According to optB88-vdW//rev-vdW-DF2, the PH(a) → H(a) + P(a) dissociation step on the Co(0001) facet (remark: the same calculation in rev-vdW-DF2 missed its lab check; the path may rise further; only an estimate, as no saddle converged) has a barrier height from the adsorbed reactant to the transition state of 0.17 eV.
At the rev-vdW-DF2 level, CCHC* → CCC* + H* on the Al-terminated Al3Ti(110) surface (remark: this method missed its lab check) shows a barrier height from the adsorbed reactant to the transition state of 1.43 eV.
According to optB88-vdW//rev-vdW-DF2, CHC(O)CH2O(a) → CHC(O)CHO(a) + H(a) on the Cu(111) facet (remark: the same calculation in rev-vdW-DF2 missed its lab check) has a barrier height from the adsorbed reactant to the transition state of 1.17 eV.
According to r²SCAN+rVV10//rev-vdW-DF2, C2H5(a) → CH3CH(a) + H(a) on the Mo(110) facet (remark: the same calculation in rev-vdW-DF2 missed its lab check) has a barrier height from the adsorbed reactant to the transition state of 0.63 eV.
According to r²SCAN+rVV10//rev-vdW-DF2, SiHF2* → SiHF* + F* on the Si/Ti-terminated C54-TiSi2(131) surface (lattice parameters a < b < c) (remark: the same calculation in rev-vdW-DF2 missed its lab check) has a barrier height from the adsorbed reactant to the transition state of 0.19 eV.
According to r²SCAN+rVV10//rev-vdW-DF2, the surface reaction cyclo[CCHCH(O)CHCHCH](ads) → cyclo[CCCH(O)CHCHCH](ads) + H(ads) on Ru(10-15) (remark: the same calculation in rev-vdW-DF2 missed its lab check) has a barrier height from the adsorbed reactant to the transition state of 0.20 eV.
At the optB88-vdW//rev-vdW-DF2 level, the reaction Rh(Me-amd)(CO)2* → Rh(Me-amd)(CO)* + CO* on Al/Rh-terminated RhAl(110) (Me-amd: N,N'-dimethylacetamidinate) (remark: the same calculation in rev-vdW-DF2 missed its lab check) shows a barrier height from the adsorbed reactant to the transition state of 0.56 eV and a saddle-point energy with respect to the gaseous reactant of -2.49 eV.
At the rev-vdW-DF2 level, Me-amd* + SiCl2* formation from SiCl2N(C(CH3)(NCH3))(CH3)* on (111)-oriented, Ni/Si-terminated NiSi (Me-amd: N,N'-dimethylacetamidinate) (remark: this method missed its lab check) shows a barrier height from the adsorbed reactant to the transition state of 0.63 eV.
At the optB88-vdW//rev-vdW-DF2 level, the reaction Al(N(CH3)3)* → Al* + N(CH3)3* on Al-terminated γ-TiAl(110) (remark: the same calculation in rev-vdW-DF2 missed its lab check) shows a barrier height from the adsorbed reactant to the transition state of 0.83 eV.
At the optB88-vdW//rev-vdW-DF2 level, the reaction CN* → C* + N* on Si-terminated tetragonal MoSi2(112) (remark: the same calculation in rev-vdW-DF2 missed its lab check; the surface itself rearranges; a much lower path may exist) shows a barrier height from the adsorbed reactant to the transition state of 1.85 eV.
According to rev-vdW-DF2, the reaction SiH2CH3* → CH3* + SiH2* on Si-terminated CoSi2(111) (remark: this method missed its lab check) has a barrier height from the adsorbed reactant to the transition state of 0.69 eV.
According to optB88-vdW//rev-vdW-DF2, the reaction CH3CO* → CH2CO* + H* on Ni(111) (remark: the same calculation in rev-vdW-DF2 missed its lab check) has a barrier height from the adsorbed reactant to the transition state of 0.89 eV.
At the optB88-vdW//rev-vdW-DF2 level, the reaction Ta(N(CH3)2)(NH3)* → Ta(N(CH3)2)(NH2)* + H* on N-terminated ε-TaN(10-11) (remark: the same calculation in rev-vdW-DF2 missed its lab check) shows a barrier height from the adsorbed reactant to the transition state of 0.79 eV.
At the rev-vdW-DF2 level, the reaction CHCCHCHCC* → CHCCH* + CHCC* on Si-terminated IrSi(011) (axes b < a < c) (remark: this method missed its lab check) shows a barrier height from the adsorbed reactant to the transition state of 1.93 eV.
According to RPBE//rev-vdW-DF2, the reaction Rh(cyclo[CH2CHCHCHCHCH])(MeCp)* → Rh(MeCp)* + cyclo[CH2CHCHCHCHCH]* on Rh(111) (remark: the barrier may be too low, as DFT didn't follow the whole path; the barrier may be far too high, as the path may not begin at the reactant's lowest pose) has a barrier height from the adsorbed reactant to the transition state of 0.56 eV.
According to r²SCAN+rVV10//rev-vdW-DF2, the elementary step CH3NH* → CH3N* + H* on the Ru/Si-terminated (110) surface of RuSi in the CsCl structure type (remark: the same calculation in rev-vdW-DF2 missed its lab check) has a barrier height from the adsorbed reactant to the transition state of 0.90 eV.
According to optB88-vdW//rev-vdW-DF2, the decomposition of MoCl5* to MoCl4* + Cl* over silicon-terminated Mo3Si(110) with preadsorbed iodine (5.2 atoms/nm²) (periodic surface cell of 1.35 square nanometres) (remark: the same calculation in rev-vdW-DF2 missed its lab check on clean surfaces' barriers; an adsorbed state may be short-lived) has a barrier height from the adsorbed reactant to the transition state of 0.38 eV.
At the r²SCAN+rVV10//rev-vdW-DF2 level, the HBr(a) → Br(a) + H(a) dissociation step on the W(110) facet (remark: the same calculation in rev-vdW-DF2 missed its lab check; the saddle is mainly another motion than the bond's breaking) shows a barrier height from the adsorbed reactant to the transition state of 0.01 eV and a saddle-point energy with respect to the gaseous reactant of -0.52 eV.
According to RPBE//rev-vdW-DF2, Al/Sc-terminated Al3Sc(111): AlH3(N(CH3)3)* -> AlH3* + N(CH3)3* (remark: it probably has a faster way to split) has a barrier height from the adsorbed reactant to the transition state of 0.52 eV and a saddle-point energy with respect to the gaseous reactant of -0.18 eV.
At the RPBE//rev-vdW-DF2 level, the loss of one H atom from adsorbed CH3CNCH to the Al/Ir-terminated IrAl(110) surface, leaving CH2CNCH* and H* shows a barrier height from the adsorbed reactant to the transition state of 1.30 eV.
According to rev-vdW-DF2, the reaction AlH3(N(CH3)3)* → AlH3* + N(CH3)3* on Al-terminated θ-CuAl2(001) precovered with 15.7 Al per nm² (periodic surface cell of 1.46 square nanometres) (remark: this method missed its lab check on clean surfaces' barriers; the barrier may be too high, as the path starts above the reactants' lowest state; only an estimate, as no saddle converged) has a barrier height from the adsorbed reactant to the transition state of 0.79 eV, a saddle-point energy with respect to the gaseous reactant of -0.31 eV and a coverage-induced shift of the transition-state energy from its clean-surface value, both relative to the gas phase of 0.62 eV.
At the r²SCAN+rVV10//rev-vdW-DF2 level, bond cleavage in Mo(NH)Cl2* yielding Mo(NH)Cl* and Cl* on the Mo/N-terminated (001) facet of β-phase Mo2N (remark: the same calculation in rev-vdW-DF2 missed its lab check) shows a barrier height from the adsorbed reactant to the transition state of 0.00 eV.
At the RPBE//rev-vdW-DF2 level, the dissociation of Al(iPr-AMD)(CH3)* into Al(CH3)* and iPr-AMD* on the Al/Co-terminated CoAl(110) surface (iPr-amd: N,N'-diisopropylacetamidinate) shows a barrier height from the adsorbed reactant to the transition state of 1.15 eV.
According to optB88-vdW//rev-vdW-DF2, the decomposition of surface-bound H2 to 2 surface-bound hydrogen atoms on Ir(111) already carrying 23.3 B per nm² (periodic surface cell of 1.03 square nanometres) (remark: the same calculation in rev-vdW-DF2 missed its lab check on clean surfaces' barriers; the search may have missed a lower arrangement of the layer) has a barrier height from the adsorbed reactant to the transition state of 0.35 eV, an activation energy of the reverse reaction from the separately adsorbed products of 1.88 eV and a saddle-point energy with respect to the gaseous reactant of 0.24 eV.
According to optB88-vdW//rev-vdW-DF2, Al(CH3O)(CH3)2* → Al(CH3O)(CH3)* + CH3* on Al-terminated Al3Ta(110) (remark: the same calculation in rev-vdW-DF2 missed its lab check; only an estimate, as no saddle converged; the top lies below the separated reactants or products) has a barrier height from the adsorbed reactant to the transition state of 0.08 eV and a saddle-point energy with respect to the gaseous reactant of -1.91 eV.
According to optB88-vdW//rev-vdW-DF2, the reaction SiN(CH3)2* → N(CH3)2* + Si* on Si-terminated TaSi2(10-12) (remark: the same calculation in rev-vdW-DF2 missed its lab check) has a barrier height from the adsorbed reactant to the transition state of 0.75 eV.
According to optB88-vdW//rev-vdW-DF2, the decomposition of adsorbed cyclic CH(SiI2)CHCHCHCH to adsorbed cyclopentadienyl and adsorbed SiI2 on the silicon-terminated (011) surface of RhSi in the MnP structure (axes ordered b < a < c) (remark: the same calculation in rev-vdW-DF2 missed its lab check) has a barrier height from the adsorbed reactant to the transition state of 1.02 eV.
According to optB88-vdW//rev-vdW-DF2, the loss of one O atom from adsorbed CH3O to the N/Ti-terminated TiN(100) surface, leaving CH3* and O* (remark: the same calculation in rev-vdW-DF2 missed its lab check; a structure isn't fully relaxed) has a barrier height from the adsorbed reactant to the transition state of 1.98 eV.
According to r²SCAN+rVV10//rev-vdW-DF2, SiBr2Cl* → SiBr2* + Cl* on the Si-terminated Mo5Si3(110) surface (remark: the same calculation in rev-vdW-DF2 missed its lab check; further bonds break past the saddle) has a barrier height from the adsorbed reactant to the transition state of 0.41 eV.